tetragonal PtNi2Ge3 (P4/mmm, no. 123) was studied in r2SCAN+rVV10, where its formation energy equals 0.01 eV per atom.